compound; system; method; remark; result
the reaction Al(C2H5)F2* → AlF2* + C2H5* on Al/Ni-terminated NiAl(110); -; rev-vdW-DF2; this method missed its lab check; "transition-state energy relative to the adsorbed reactant 0.82 eV; apparent activation energy relative to the gas-phase reactant -1.01 eV"
bond cleavage in MoO(NH2)Cl* yielding MoO(NH)Cl* and H* on the Mo/N-terminated (001) facet of β-phase Mo2N; -; rev-vdW-DF2; this method missed its lab check; transition-state energy relative to the adsorbed reactant 1.38 eV
decomposition step of surface-bound cyclic C(CH2)CHCHCHCH to cyclic C(CH)CHCHCHCH plus adsorbed H on Rh(111); -; RPBE//rev-vdW-DF2; -; "transition-state energy relative to the adsorbed reactant 1.08 eV; apparent activation energy relative to the gas-phase reactant -0.84 eV"
CO2(ads) → CO(ads) + O(ads) on Ir(111) at an O precoverage of 9.7 nm⁻²; 1.03 nm² cell; optB88-vdW//rev-vdW-DF2; "the same calculation in rev-vdW-DF2 missed its lab check on clean surfaces' barriers; the layer rearranges into a higher form than its reference, and a lower one may exist; the search may have missed a lower arrangement of the layer"; "transition-state energy relative to the adsorbed reactant 1.98 eV; Ea,rev (from separately adsorbed products) 0.81 eV; apparent activation energy relative to the gas-phase reactant 1.69 eV; change in apparent activation energy relative to the clean surface, both measured from the gas phase 1.36 eV"
reaction Mo(N(CH3)2)3* → Mo(N(CH3)2)2* + N(CH3)2* on Mo(111); -; rev-vdW-DF2; this method missed its lab check; transition-state energy relative to the adsorbed reactant 0.08 eV
the reaction CH3CCH2* → CH2CCH2* + H* on Al/Rh-terminated RhAl(110); -; r2SCAN+rVV10//rev-vdW-DF2; the same calculation in rev-vdW-DF2 missed its lab check; transition-state energy relative to the adsorbed reactant 0.41 eV
CNH2_ad → NH2_ad + Cad step on the Si-terminated IrSi(011) slab (bulk cell with b < a < c); -; r2SCAN+rVV10//rev-vdW-DF2; the same calculation in rev-vdW-DF2 missed its lab check; transition-state energy relative to the adsorbed reactant 1.35 eV
SiI3 loss from the ring (cyclo[CH(SiI3)CHCHCHCH]* → (Cp)* + SiI3*) on the Si-terminated (011) face of PtSi with axes b < a < c; -; RPBE//rev-vdW-DF2; -; "transition-state energy relative to the adsorbed reactant 1.21 eV; apparent activation energy relative to the gas-phase reactant 0.39 eV"
the reaction TaF4* → TaF3* + F* on N-terminated ε-TaN(10-11); -; rev-vdW-DF2; this method missed its lab check; transition-state energy relative to the adsorbed reactant 0.46 eV
reaction Ru(C2H5)Cp(CO)2* → Ru(C2H4)Cp(CO)2* + H* on Ru(0001) precovered with 1.9 (Cp) per nm²; 1.59 nm² cell; r2SCAN+rVV10//rev-vdW-DF2; the same calculation in rev-vdW-DF2 missed its lab check on clean surfaces' barriers; "transition-state energy relative to the adsorbed reactant 0.92 eV; apparent activation energy relative to the gas-phase reactant -2.39 eV; change in apparent activation energy relative to the clean surface, both measured from the gas phase 0.21 eV"
C–H bond cleavage of C5H6* to C5H5* and H* over Si-terminated NiSi2(111); -; r2SCAN+rVV10//rev-vdW-DF2; the same calculation in rev-vdW-DF2 missed its lab check; "transition-state energy relative to the adsorbed reactant 1.32 eV; apparent activation energy relative to the gas-phase reactant -0.33 eV"
splitting of adsorbed SiH2CH3 into adsorbed SiHCH3 and one hydrogen adatom on the silicon-terminated (10-11) plane of hexagonal MoSi2; -; optB88-vdW//rev-vdW-DF2; the same calculation in rev-vdW-DF2 missed its lab check; transition-state energy relative to the adsorbed reactant 0.28 eV
the reaction BHN(C(CH3)(NCH(CH3)2))(CH(CH3)2)* → iPr-amd* + BH* on Cu(111); iPr-amd: N,N'-diisopropylacetamidinate; RPBE//rev-vdW-DF2; -; transition-state energy relative to the adsorbed reactant 1.60 eV
the reaction CH3NH2* → CH3* + NH2* on Si-terminated C49-TiSi2(021) (axes a < c < b); -; optB88-vdW//rev-vdW-DF2; the same calculation in rev-vdW-DF2 missed its lab check; "transition-state energy relative to the adsorbed reactant 1.41 eV; apparent activation energy relative to the gas-phase reactant 0.41 eV"
the reaction cyclo[CH(SiI3)CHCHCHCH]* → cyclo[CH(SiI2)CHCHCHCH]* + I* on Ru/Si-terminated CsCl-type RuSi(110); -; optB88-vdW//rev-vdW-DF2; the same calculation in rev-vdW-DF2 missed its lab check; "transition-state energy relative to the adsorbed reactant 0.18 eV; apparent activation energy relative to the gas-phase reactant -1.37 eV"
surface reaction AlHI* → AlH* + I* on the Al-terminated γ-TiAl(110) surface; -; rev-vdW-DF2; this method missed its lab check; transition-state energy relative to the adsorbed reactant 0.13 eV
*NH3 → *NH2 + *H on RuAl(100) (Al-terminated); -; optB88-vdW//rev-vdW-DF2; the same calculation in rev-vdW-DF2 missed its lab check; "transition-state energy relative to the adsorbed reactant 1.03 eV; apparent activation energy relative to the gas-phase reactant 0.12 eV"
reaction Zr(CH2)* → Zr* + CH2* on Si-terminated ZrSi2(021) (axes c < a < b); -; rev-vdW-DF2; this method missed its lab check; transition-state energy relative to the adsorbed reactant 0.83 eV
elementary step BHOH* + * → BOH* + H* on W(110); -; RPBE//rev-vdW-DF2; -; transition-state energy relative to the adsorbed reactant 0.17 eV
cyclo[CCCHCHCH]* → CCHCHCHC* on Si-terminated Mo3Si(110); -; r2SCAN+rVV10//rev-vdW-DF2; the same calculation in rev-vdW-DF2 missed its lab check; transition-state energy relative to the adsorbed reactant 1.19 eV
elementary step CH3CH2CH2C* + * → CH3CH2CHC* + H* on Pt(111); -; optB88-vdW//rev-vdW-DF2; the same calculation in rev-vdW-DF2 missed its lab check; transition-state energy relative to the adsorbed reactant 1.02 eV
the reaction Co(CH3CH(CH2)NC(CH3)NCH(CH3)CH3)(iPr-amd)* → Co(iPr-amd)* + CH3CH(CH2)NC(CH3)NCH(CH3)CH3* on Al/Co-terminated CoAl(110); iPr-amd: N,N'-diisopropylacetamidinate; r2SCAN+rVV10//rev-vdW-DF2; "the same calculation in rev-vdW-DF2 missed its lab check; the energy of spin polarization is rev-vdW-DF2's; the program warned about an electronic state; the slab's lower magnetic state isn't used"; transition-state energy relative to the adsorbed reactant 0.73 eV